First-principles data

Q: What does r2SCAN+rVV10 give for yttrium telluride (YTe3) [#63]?
A: The relative change in cell parameter a (%) for a relative volume change of 1% is 0.23, the per cent change in b-axis length for a unit-cell volume change of 1 per cent is 0.61 and the percent c-axis strain at 1% volumetric strain is 0.15.

Task: estimate the r2SCAN+U+rVV10 result for VO(OH)2 [#15].
Answer: relative change in cell parameter a (%) for a relative volume change of 1% 0.43, per cent change in b-axis length for a unit-cell volume change of 1 per cent 0.26 and percent c-axis strain at 1% volumetric strain 0.21

Task: estimate the r2SCAN+rVV10 result for silver mercury tin sulfide (Ag2HgSnS4) [#121].
Answer: relative change in cell parameter a (%) for a relative volume change of 1% 0.36 and percent c-axis strain at 1% volumetric strain 0.28

Q: What does DFT (r2SCAN) give for lithium strontium phosphide (LiSrP) [#194]?
A: The relative change in cell parameter a (%) for a relative volume change of 1% is 0.29 and the percent c-axis strain at 1% volumetric strain is 0.43.

Task: estimate the DFT (r2SCAN) result for Y3Ag2Al7 intermetallic [#166].
Answer: relative change in cell parameter a (%) for a relative volume change of 1% 0.35 and percent c-axis strain at 1% volumetric strain 0.30

Q: What does r2SCAN+U give for tin vanadium oxide (SnVO4) [#109]?
A: The relative change in cell parameter a (%) for a relative volume change of 1% is 0.39 and the percent c-axis strain at 1% volumetric strain is 0.21.

Q: What does DFT (r2SCAN) give for NbSiO4 [#141]?
A: The relative change in cell parameter a (%) for a relative volume change of 1% is 0.42 and the percent c-axis strain at 1% volumetric strain is 0.16.

Task: estimate the DFT (r2SCAN) result for yttrium iron cobalt boride (YFeCo3B) [#191] (remark: In frozen waves, with the same functional and other k-points, the mode nearest to the one at 56 cm⁻¹ lies at 68, so that frequency is doubtful).
Answer: relative change in cell parameter a (%) for a relative volume change of 1% 0.37 and percent c-axis strain at 1% volumetric strain 0.26

Task: estimate the DFT (r2SCAN) result for FeNi5 intermetallic [#65].
Answer: relative change in cell parameter a (%) for a relative volume change of 1% 0.33, per cent change in b-axis length for a unit-cell volume change of 1 per cent 0.32 and percent c-axis strain at 1% volumetric strain 0.34

Q: What does r2SCAN+rVV10 give for SrAgBi intermetallic [#194]?
A: The relative change in cell parameter a (%) for a relative volume change of 1% is 0.18 and the percent c-axis strain at 1% volumetric strain is 0.64.

Task: estimate the DFT (r2SCAN) result for stannite CuZn2GaSe4.
Answer: relative change in cell parameter a (%) for a relative volume change of 1% 0.34 and percent c-axis strain at 1% volumetric strain 0.32

Task: estimate the DFT (r2SCAN) result for Rh2O3(II)-type Ga2O3.
Answer: relative change in cell parameter a (%) for a relative volume change of 1% 0.36, per cent change in b-axis length for a unit-cell volume change of 1 per cent 0.30 and percent c-axis strain at 1% volumetric strain 0.34

Q: What does DFT (r2SCAN) give for Sr2Zr7O16 [R-3]?
A: The relative change in cell parameter a (%) for a relative volume change of 1% is 0.35 and the percent c-axis strain at 1% volumetric strain is 0.31.

Task: estimate the DFT (r2SCAN) result for niobium nickel phosphide (Nb4NiP) [#124].
Answer: relative change in cell parameter a (%) for a relative volume change of 1% 0.33 and percent c-axis strain at 1% volumetric strain 0.33

Task: estimate the DFT (r2SCAN) result for K3Sm(PO4)2 [P21/m].
Answer: relative change in cell parameter a (%) for a relative volume change of 1% 0.45, per cent change in b-axis length for a unit-cell volume change of 1 per cent 0.35 and percent c-axis strain at 1% volumetric strain 0.20

Task: estimate the r2SCAN+U result for calcium nickel oxide (CaNi4O8) [#166].
Answer: relative change in cell parameter a (%) for a relative volume change of 1% 0.20 and percent c-axis strain at 1% volumetric strain 0.60

Q: What does DFT (r2SCAN) give for magnesium tantalum oxide (Mg3Ta2O8) [#15]?
A: The relative change in cell parameter a (%) for a relative volume change of 1% is 0.12, the per cent change in b-axis length for a unit-cell volume change of 1 per cent is 0.43 and the percent c-axis strain at 1% volumetric strain is 0.37.

Task: estimate the DFT (r2SCAN) result for lanthanum molybdenum oxide (La2MoO6) [#121].
Answer: relative change in cell parameter a (%) for a relative volume change of 1% 0.42 and percent c-axis strain at 1% volumetric strain 0.16

Q: What does DFT (r2SCAN) give for titanium tungsten nitride (TiWN2) [#123]?
A: The relative change in cell parameter a (%) for a relative volume change of 1% is 0.33 and the percent c-axis strain at 1% volumetric strain is 0.34.

Q: What does DFT (r2SCAN) give for yttrium silicide (YSi3) [#139]?
A: The relative change in cell parameter a (%) for a relative volume change of 1% is 0.36 and the percent c-axis strain at 1% volumetric strain is 0.28.

Task: estimate the DFT (r2SCAN) result for BaBi2Ta2O9 [I4/mmm].
Answer: relative change in cell parameter a (%) for a relative volume change of 1% 0.15 and percent c-axis strain at 1% volumetric strain 0.69

Q: What does DFT (r2SCAN) give for Sc2MgGa2 intermetallic [#127]?
A: The relative change in cell parameter a (%) for a relative volume change of 1% is 0.30 and the percent c-axis strain at 1% volumetric strain is 0.40.

Q: What does r2SCAN+U give for SrFe3(P2O7)2 [#14]?
A: The relative change in cell parameter a (%) for a relative volume change of 1% is 0.36, the per cent change in b-axis length for a unit-cell volume change of 1 per cent is 0.44 and the percent c-axis strain at 1% volumetric strain is 0.26.

Q: What does DFT (r2SCAN) give for zirconium antimonide (Zr2Sb) [#139]?
A: The relative change in cell parameter a (%) for a relative volume change of 1% is 0.37 and the percent c-axis strain at 1% volumetric strain is 0.27.

Q: What does DFT (r2SCAN) give for CrP4 [C2/c]?
A: The relative change in cell parameter a (%) for a relative volume change of 1% is 0.20, the per cent change in b-axis length for a unit-cell volume change of 1 per cent is 0.30 and the percent c-axis strain at 1% volumetric strain is 0.57.

Q: What does r2SCAN+U give for VMoF6 [R-3]?
A: The relative change in cell parameter a (%) for a relative volume change of 1% is 0.54 and the percent c-axis strain at 1% volumetric strain is -0.07.

Task: estimate the DFT (r2SCAN) result for matlockite-type TbOCl.
Answer: relative change in cell parameter a (%) for a relative volume change of 1% 0.15 and percent c-axis strain at 1% volumetric strain 0.70

Task: estimate the DFT (r2SCAN) result for hexagonal BaVSe3.
Answer: relative change in cell parameter a (%) for a relative volume change of 1% 0.37 and percent c-axis strain at 1% volumetric strain 0.25

Q: What does r2SCAN+U give for lanthanum molybdenum oxide (LaMoO4) [#15]?
A: The relative change in cell parameter a (%) for a relative volume change of 1% is 0.38, the per cent change in b-axis length for a unit-cell volume change of 1 per cent is 0.46 and the percent c-axis strain at 1% volumetric strain is 0.30.

Q: What does DFT (r2SCAN) give for lanthanum nickel silicide (LaNiSi) [#109]?
A: The relative change in cell parameter a (%) for a relative volume change of 1% is 0.35 and the percent c-axis strain at 1% volumetric strain is 0.30.

Task: estimate the DFT (r2SCAN) result for gallium titanium nitride (GaTi4N3) [#194].
Answer: relative change in cell parameter a (%) for a relative volume change of 1% 0.32 and percent c-axis strain at 1% volumetric strain 0.35

Task: estimate the DFT (r2SCAN) result for BeS [P63mc].
Answer: relative change in cell parameter a (%) for a relative volume change of 1% 0.34 and percent c-axis strain at 1% volumetric strain 0.33